Calculations on Cd on Si's site in beta-Si3N4 (P63/m) (net spin 2 μB at charge 0 and 1 μB at charge -1) with DD-r2SCAN (remark: the spin is unsure) yield a mass-weighted atomic displacement between the relaxed 0 and -1 charge states of 1.46 amu^½ Å and a largest single-atom relaxation between charge states 0 and -1 of 0.10 angstrom.
Calculations on substitutional titanium on the hafnium site (TiHf) in baddeleyite-type HfO2 (overall spin moment 1 μB when the defect charge is -1, 2 μB when it is -2) with DD-r2SCAN yield a mass-weighted atomic displacement between the relaxed -1 and -2 charge states of 1.45 amu^½ Å and a largest single-atom relaxation between charge states -1 and -2 of 0.11 angstrom.
With HISS, we obtain for substitutional oxygen on the carbon site (OC) in 4H-SiC (at the k site of the C sublattice, magnetization 1 μB (charge state +1) and 0 μB (charge state 0), metastable geometry in charge state +1) a mass-weighted atomic displacement between the relaxed +1 and 0 charge states of 4.20 amu^½ Å and a largest single-atom relaxation between charge states +1 and 0 of 0.60 angstrom.
Calculations on substitutional yttrium on the silicon site (YSi) in α-quartz SiO2 (overall spin moment 2 μB when the defect charge is +1, 1 μB when it is 0) with DD-r2SCAN (remark: it has rearranged away from the named sites; the same atoms are lower as another defect) yield a mass-weighted atomic displacement between the relaxed +1 and 0 charge states of 5.36 amu^½ Å and a largest single-atom relaxation between charge states +1 and 0 of 0.42 angstrom.